Computed values

Within r2SCAN+rVV10, polar orthorhombic (Pca21) HfO2 with Te on 12.5% of the cation sites (stress-free, one quasi-random Hf28Te4O64 cell) is found to have an average Born effective charge of Te of 5.54 e, an average Born effective charge of Hf of 5.27 e and an average Born effective charge of O of -2.65 e.